Crystal & Space group & System & Method & Substitution energy E_sub [eV] \\
\hline
Ba2CuN2 & I4/mmm & Rb substituting for Ba, 1 in 10 & r2SCAN+SOC & 2.34 \\